Calculated properties

r2SCAN gives hexagonal Be₄MoN₄ (#194) a theoretical VBM–CBM gap of 0.00 eV.